clean (101) facet of anatase TiO₂, reaction Ta(NMe2)5 → Ta(NMe2)4* + NMe2* (dissociative adsorption), in-plane supercell area 1.16 nm²; r²SCAN+rVV10; zero-point correction to the adsorption energy before reaction: -0.04 eV; zero-point correction to the reaction energy (from the separated reactants to the product): -0.01 eV
Si (Fd3̄m), interstitial Mn at the full screw dislocation core, Burgers vector 1/2⟨110⟩, line along ⟨110⟩, core structure: glide set, reconstructed with a double period, one defect per 15.4 Å of line; r2SCAN (remark: not checked against measurements); transition level above the bulk valence band (+1/0, at the core): 0.51 eV; transition level above the bulk valence band (+2/+1, in the bulk): 0.04 eV; transition level above the bulk valence band (+1/0, in the bulk): 0.47 eV
Si substituting for Hf at the 180° domain wall on (010) in ferroelectric orthorhombic (Pca2_1) HfO₂, with the tetragonal pattern reversed and the polar layers in register, which is locally Pbca, at -2% biaxial strain across the polar axis, charge 0, defect at (0, 0, 0) of the non-polar parent's cell, one defect per 52 Å² of wall, wall moving with oxygen crossing the cation plane; r²SCAN+rVV10 (remark: not checked against measurements; a lower path may be missing); barrier for the wall to step through the defect (easier direction): 0.368 eV; barrier for the wall to step through the defect (harder direction): 0.757 eV; highest overall climb for the wall to pass the defect (easier direction): 1.086 eV; highest overall climb for the wall to pass the defect (harder direction): 1.101 eV
alpha-Al₂O₃ (R3̄c), carbon–calcium complex (C_Al–Ca_Al), charge -1, spin 1/2, about C1 symmetry, nucleus: O with 1 C at 1.34 Å, 2 Al at 1.89 to 2.10 Å and 1 Ca at 2.11 Å, 1.34 Å from the atom with the most spin; HSE06; principal ¹⁷O hyperfine value (smallest in size): -26.6 MHz; principal ¹⁷O hyperfine value (middle in size): -28.0 MHz; principal ¹⁷O hyperfine value (largest in size): -68.6 MHz; core-polarization part of the isotropic ¹⁷O hyperfine coupling: 8.45 MHz
amorphous indium zinc oxide with an atomic In:Zn ratio of 2:1, O atom (bonded to 2 In and 2 Zn; 3.47 Å from the defect) at interstitial H (charge -1; as a hydroxyl; nearest metals In at 2.2 Å, In at 2.5 Å, Zn at 2.5 Å, In at 2.9 Å and Zn at 3.2 Å); r2SCAN (remark: such values missed their lab check; a learned potential made the glass; it may ionize in a larger cell; metals trap two of the electrons, and in HSE06 such forms are almost never as stable as charge +1; the sign means little, as η is near 1); quadrupole coupling C_Q of ¹⁷O: 2.86 MHz; field-gradient asymmetry η: 0.92
Pt (Fm3̄m), migration of the bromine interstitial, p(HBr) = p(H₂) = 1 bar, assuming a dilute solution and no compound formation; RPBE + harmonic transition-state theory on rescaled r²SCAN geometries and vibrations (remark: not checked against measurements; run without spin, though r2SCAN would give the crystal moments; the small cell strains the interstitial, raising its energy; the small cell strains the saddle, raising its energy); log10 of the permeability in atoms/(m s) (100 °C): -84.6; log10 of the permeability in atoms/(m s) (400 °C): -39.3; log10 of the permeability in atoms/(m s) (800 °C): -18.3
zinc blende InSb (F4̄3m), bismuth replacing antimony (Bi_Sb); r²SCAN+rVV10; Bader charge of the Bi atom (defect charge 0): -0.44 e
MgZnSe₂ (P4̄m2), gadolinium replacing zinc (Gd_Zn), ordered alloy phase, chemical potential of gadolinium set to 0 eV and of zinc to 0 eV, measured from their elemental values; r²SCAN+rVV10 with HSE06 band edges (remark: the guest's 4f shell is frozen; not checked against measurements); formation energy with Fermi level at valence band top (charge +1): -3.60 eV; formation energy with Fermi level at valence band top (charge -1): 2.32 eV; formation energy with Fermi level in mid gap: -2.13 eV
V_Si near the interface of SiO₂ on strain-relaxed Si₀.₂₅Ge₀.₇₅(001), distance into Si₀.₂₅Ge₀.₇₅ from interface 1: 2.4 Å, first coordination shell of 2 Ge and 2 Si; TASK (remark: one site in one model; one charge is only metastable; the defect moves or rebonds away from this site; its rebonding leaves an atom further out short of a bond; not converged with the cell's size; the same calculation in HSE06 missed its lab check); transition level above valence band of Si0.25Ge0.75 (-3/-4): 0.94 eV
ZrO₂(001) (monoclinic, clean surface), ordered monolayer of the phosphonic acid C6H7O3P (R-PO(OH)2 → RPO3H* + H*, R = phenyl, H* on a surface anion), 2.48 molecules/nm², 2 per cell; rev-vdW-DF2 (remark: protons moved, so the layer isn't quite the equation's product; includes a rearrangement of the surface); mean number of bonds to the surface: 4 per molecule; mean bond length from the molecule's O to the surface's Zr: 2.27 Å
β-Si3N4(0001) with 6.0 NH2 and 6.0 NH per nm², N atom (in Cl5H5HfN3Si2; bonded to H, Si and Hf) of the adsorbed product of the step Hf-N-H* + Si2Cl6 → Hf-N-Si(SiCl3)Cl2* + HCl (earlier: HfCl4 binds at N-H and loses Cl as HCl, then NH3 replaces the grafted group's Cl with NH2, releasing HCl (three times); SiCl3 = trichlorosilyl), coverage 0.67 per nm²; HSE06 ΔSCF on r²SCAN+rVV10 geometries (remark: not checked against measurements; the product may have lower forms); core-level N 1s binding-energy shift (relative to N bonded to 3 H in gaseous NH3): -5.33 eV
V_W near the a-HfO₂/1L-WS₂ interface, 3.1 Å from interface 2 on the monolayer WS₂ side, 6-fold S-coordinated site; HSE06+D3(BJ) (remark: one site in one model; the carrier is trapped on other atoms nearby; this method missed its lab check); isotropic W-183 hyperfine coupling of the atom with the most spin (charge state -1): -13.3 MHz
α-cristobalite SiO₂(101) with 4.9 Si–H per nm², recoil ejection of Si from the surface, outward normal impulse on the silicon atom, bound to the surface via 4 oxygen neighbors and recessed 2.36 Å from the highest atom, recoil energy 30.41 eV, one trajectory in a 1.63 nm² cell at 0 K; r²SCAN molecular dynamics; angle of its flight from the normal (as the SiO comes clear): 12 degrees; kinetic energy of its lateral motion (as the SiO comes clear): 0.05 eV; kinetic energy of its rotation and vibration (as the SiO comes clear): 2.60 eV; kinetic energy of the slab (as the SiO comes clear): 3.53 eV; largest displacement in the slab (as the SiO comes clear): 3.23 Å
H2 adsorbed on amorphous HfO2 with 6.7 F per nm², coverage 0.84 per nm², intact; rev-vdW-DF2//r²SCAN+rVV10 (remark: not checked against measurements; one small patch, and a learned potential made the glass; the surface is metastable, as it has a lower form); adsorption energy (negative if bound): -0.14 eV
attack of aqueous F⁻ on the oxide of SiGe (modeled by the Ge(OH)₃-OSiH₃ cluster) with rupture of the Ge–O bond, 4 extra explicit H2O, [etchant] = 1 M, associative pathway; ωB97M-V/SMD//B3LYP-D4 (remark: this method missed its lab check); electronic energy of the reactant complex relative to the separated reactants: -62.3 kJ/mol; electronic energy of the first transition state relative to the separated reactants (Ge-F forms): -52.0 kJ/mol; electronic energy of the intermediate relative to the separated reactants (adduct): -85.5 kJ/mol; electronic energy of the second transition state relative to the separated reactants (Ge-O breaks): -22.0 kJ/mol; electronic energy of the product complex relative to the separated reactants: -70.7 kJ/mol
first transition state in the aqueous oxidation of the Si-Ge bond of Si(OH)-Ge at a corner of a ten-atom cage cut from silicon and capped with H, as on a (111) face, with Si elsewhere (a cluster model of SiGe) by peracetic acid, 3 further explicit waters, etchant at 1 mol/L, multistep oxidation; at this point: Si-O forms and H transfer; ωB97M-V/SMD//B3LYP-D4; Si-Ge Wiberg bond order (bond to the leaving group): 0.81; intrinsic atomic orbital charge on the central Si: 0.69 e; intrinsic atomic orbital charge on the leaving Ge: -0.07 e; Si-O Wiberg bond order (forming bond): 0.22